DFT results

[r2SCAN, of the electrons alone, at long wavelengths] orthorhombic Al2TiO5 (aluminum titanate) (Pnma, no. 62): birefringence = 0.059, refractive index = 1.942 [experimental value: Al2TiO5 (Cmcm): refractive index 2.025 (at 589 nm, least principal value)]